{"compound": "cubic perovskite caesium magnesium fluoride", "method": "PBE+D3(BJ)", "hole effective mass m_h* harmonically averaged over directions [m_0]": 1.368}
{"compound": "orthorhombic Hf2GeSiO8", "space_group": "Cmm2, No. 35", "method": "PBEsol", "hole effective mass m_h* harmonically averaged over directions [m_0]": 2.008, "Voigt–Reuss–Hill shear modulus [GPa]": 126.5, "E_Hill [GPa]": 321.4, "Voigt-Reuss-Hill Poisson ratio ν_VRH": 0.271, "isotropic aggregate V_P [km s⁻¹]": 7.198}
{"compound": "orthorhombic aluminum orthotantalate", "space_group": "Cmc21, No. 36", "system": "+1.5% biaxial strain in the (001) plane, other dimensions held", "method": "r²SCAN", "remark": "doubtful", "hole effective mass m_h* harmonically averaged over directions [m_0]": 1.298}
{"compound": "cubic LiGaF4", "space_group": "P-43m, No. 215", "method": "PBEsol", "remark": "doubtful", "hole effective mass m_h* harmonically averaged over directions [m_0]": 2.485}
{"compound": "monoclinic YScAlInN4", "space_group": "Cm, No. 8", "method": "GLLB-SC", "hole effective mass m_h* harmonically averaged over directions [m_0]": 0.832}
{"compound": "matlockite-type CaFI", "space_group": "P4/nmm", "method": "PBE", "hole effective mass m_h* harmonically averaged over directions [m_0]": 0.828}
{"compound": "chalcopyrite zinc silicon diarsenide", "system": "-3% biaxial strain in the (100) plane, other dimensions held", "method": "PBE", "hole effective mass m_h* harmonically averaged over directions [m_0]": 0.174}
{"compound": "monoclinic NaFeSn2O6", "space_group": "C2/c, No. 15", "method": "PBEsol", "remark": "not the ground state; doubtful", "hole effective mass m_h* harmonically averaged over directions [m_0]": 1.777}
{"compound": "matlockite-type SrFBr", "space_group": "P4/nmm, No. 129", "method": "PBEsol", "remark": "doubtful", "hole effective mass m_h* harmonically averaged over directions [m_0]": 1.099}
{"compound": "moschelite (HgI)", "space_group": "I4/mmm", "system": "+0.75% uniaxial strain along [100]", "method": "rev-vdW-DF2", "remark": "doubtful", "hole effective mass m_h* harmonically averaged over directions [m_0]": 0.544}
{"compound": "triclinic CuMnO2", "space_group": "P-1, No. 2", "system": "at 2.5 GPa", "method": "LDA+U", "remark": "doubtful", "hole effective mass m_h* harmonically averaged over directions [m_0]": 2.100}
{"compound": "Sc4HfGeSi2O14", "space_group": "Cm", "system": "on the lattice of In4HfGeSi2O14", "method": "r²SCAN", "remark": "doubtful", "hole effective mass m_h* harmonically averaged over directions [m_0]": 4.554}
{"compound": "monoclinic Al6P5As", "space_group": "Cm, No. 8", "system": "on the lattice of Ga6P5As", "method": "PBEsol", "hole effective mass m_h* harmonically averaged over directions [m_0]": 0.357}
{"compound": "Cd4SSeTe2", "space_group": "Pm", "system": "at 2 GPa", "method": "PBE", "hole effective mass m_h* harmonically averaged over directions [m_0]": 0.448}
{"compound": "Na2TaNbO6", "space_group": "Pmm2", "system": "at 12 GPa", "method": "LAK", "remark": "doubtful", "hole effective mass m_h* harmonically averaged over directions [m_0]": 1.599}
{"compound": "hexagonal GaNbC2", "space_group": "P63mc, No. 186", "method": "PBE", "remark": "doubtful: the gap is so narrow that the bands may be inverted", "hole effective mass m_h* harmonically averaged over directions [m_0]": 0.756}
{"compound": "orthorhombic LiInHf2O6", "space_group": "Pmm2, No. 25", "method": "rev-vdW-DF2", "remark": "doubtful", "hole effective mass m_h* harmonically averaged over directions [m_0]": 3.640}
{"compound": "monoclinic NiN6H12O4", "space_group": "C2/m, No. 12", "method": "rev-vdW-DF2", "remark": "doubtful", "hole effective mass m_h* harmonically averaged over directions [m_0]": 2.811}
{"compound": "cubic LiAlIr4O8", "space_group": "F-43m, No. 216", "method": "LDA", "remark": "doubtful", "hole effective mass m_h* harmonically averaged over directions [m_0]": 3.235}
{"compound": "rhombohedral Mg2SnGeO6", "space_group": "R3, No. 146", "system": "+1% biaxial strain in the (0001) plane", "method": "rSCAN", "hole effective mass m_h* harmonically averaged over directions [m_0]": 2.027}
{"compound": "orthorhombic GaAl2N3", "space_group": "Immm, No. 71", "system": "+1.6% uniaxial strain along [100], other dimensions held", "method": "PBEsol", "remark": "doubtful", "hole effective mass m_h* harmonically averaged over directions [m_0]": 0.741}
{"compound": "cubic barium zirconium oxide", "system": "+3% biaxial strain in the (001) plane, other dimensions held", "method": "PBE", "remark": "doubtful", "hole effective mass m_h* harmonically averaged over directions [m_0]": 1.293}
{"compound": "trigonal ordered Ga0.25Al0.75N", "space_group": "P3m1, No. 156", "system": "+3% biaxial strain in the (0001) plane, other dimensions held", "method": "mBJ", "hole effective mass m_h* harmonically averaged over directions [m_0]": 0.739}
{"compound": "monoclinic Na2LaYO4", "space_group": "C2/m, No. 12", "system": "-3% uniaxial strain along [100], other dimensions held", "method": "r²SCAN", "remark": "doubtful", "hole effective mass m_h* harmonically averaged over directions [m_0]": 1.512}